DFT results

At the DFT-HSE06 level, interstitial germanium (Ge_i) in Si (charge +1, spin 1/2, about C3v symmetry, nucleus: Si with 4 Si at 2.36 Å, 6.75 Å from the atom with the most spin) (remark: this charge is never the stable one; probably depends on the cell's size) shows an atomic spin population (Voronoi partitioning) of 0.005 electrons, a s-projected spin magnetization within the atom's PAW sphere of 0.001 electrons and a p-orbital spin population in the atom's PAW sphere of 0.001 electrons.